Simulation summary

DFT-r2SCAN run on trigonal In3Ca9O2 in P-3m1, substitutional Ge on the In site (site 2 of 2), 1 in 6 finished: substitution energy = -0.41 eV
DFT-r2SCAN run on cubic AlLiCs2Cl6 in Fm-3m, substitutional Cd on the Al site, 1 in 4 finished: substitution energy = 3.54 eV
DFT-r2SCAN run on monoclinic Al5GaAs4Sb2 in P2, substitutional Be on the Al site (site 1 of 3), 1 in 10 finished: substitution energy = 1.30 eV
DFT-HSE06 run on Ag2CdGeS4 in Pna21, Zn substituting for Cd, 1 in 4 finished: substitution energy = -0.27 eV
DFT-PBEsol run on Ba5SrMg4 in P4/mmm, Ca substituting for Ba (4-fold site), 1 in 20 finished: substitution energy = 0.08 eV
SevenNet-0 (machine-learned potential) run on hexagonal Ga2IrBa in P6_3/mmc, substitutional Pb on the Ga site, 1 in 16 finished: substitution energy = 0.67 eV
DFT-PBEsol run on triclinic Ni5Pt4Fe4 in P-1, substitutional Co on the Ni site (next to 4 Fe and 8 Ni), 1 in 10 finished: substitution energy = 0.07 eV
MACE-MPA-0 (machine-learned potential) run on hexagonal AlRuTi6C4 in P-6m2, substitutional Sn on the Al site, 1 in 4 finished: substitution energy = -0.16 eV
PET-OMAD-S (machine-learned potential) run on trigonal In3CoSc3Ge2 in P31m, substitutional As on the Ge site, 1 in 6 finished: substitution energy = -0.28 eV
MS-B86bl run on trigonal HfSc3C2Sb2 in P3m1, substitutional Zr on the Sc site (site 2 of 3), 1 in 12 (remark: doubtful: it includes the strain energy of another functional's geometry) finished: substitution energy = -0.18 eV
DFT-r2SCAN run on C11b PdTi2, substitutional Ga on the Pd site, 1 in 9 finished: substitution energy = 0.48 eV
r2SCAN+rVV10 run on C15 Rh2Lu in Fd-3m, substitutional Ni on the Rh site, 1 in 16 finished: substitution energy = 0.36 eV
MACE-MPA-0 (machine-learned potential) run on moissanite-6H (SiC), substitutional Se on the Si site (site 3 of 3), 1 in 24 finished: substitution energy = 4.66 eV
DFT-PBEsol run on orthorhombic Zr3SiN in Cmcm, substitutional In on the Si site, 1 in 6 finished: substitution energy = 1.86 eV
r2SCAN+SOC run on orthorhombic W4NbTiN6 in Pmm2, substitutional S on the N site (site 1 of 4), 1 in 12 finished: substitution energy = 2.33 eV
DFT-r2SCAN run on triclinic ordered In2.5Ga0.5N2As in P1, substitutional P on the As site (next to 1 Ga and 3 In), 1 in 4 finished: substitution energy = -0.30 eV
N12 run on trigonal SnWS4 in P-3m1, substitutional Se on the S site (site 3 of 4), 1 in 24 (remark: doubtful: it includes the strain energy of another functional's geometry) finished: substitution energy = 0.10 eV
DFT-r2SCAN run on monoclinic NpNa5O6 in C2/m, substitutional N on the O site (site 1 of 2), 1 in 18 finished: substitution energy = 5.23 eV
MACE-MPA-0 (machine-learned potential) run on tetragonal Al3RhRu3Ti in P4mm, substitutional Mo on the Ti site, 1 in 4 finished: substitution energy = 1.79 eV
SevenNet-l3i5 (machine-learned potential) run on hexagonal AlCu11 in P-62m, substitutional Au on the Cu site (site 4 of 4), 1 in 33 finished: substitution energy = 0.02 eV
TM run on Pb2SnSe2Te in P3m1, Cu substituting for Sn, 1 in 4 (remark: doubtful: it includes the strain energy of another functional's geometry) finished: substitution energy = 1.32 eV
DFT (LDA) run on laitakarite (Bi4Se3), substitutional Be on the Bi site (3-fold site), 1 in 16 (remark: doubtful: it includes the strain energy of another functional's geometry) finished: substitution energy = 2.10 eV
r2SCAN+rVV10 run on tetragonal Pd9NbHf2 in P4/mmm, substitutional Zr on the Hf site, 1 in 4 finished: substitution energy = 0.18 eV
DFT (LDA) run on HMnCl3, substitutional In on the Mn site in a sheet, 1 in 6 (remark: not the ground state; doubtful: it includes the strain energy of another functional's geometry) finished: substitution energy = 0.75 eV